r2SCAN+rVV10//rev-vdW-DF2 run on SiCl4 adsorbed on Si-terminated MnP-type RhSi(011) (axes b < a < c) precovered with 7.6 Cl per nm², surface cell area 1.58 nm² (remark: the same calculation in rev-vdW-DF2 missed its lab check on clean surfaces) finished: adsorption energy (negative if bound) = -0.36 eV, change in adsorption energy from the clean surface (positive if weaker) = 0.15 eV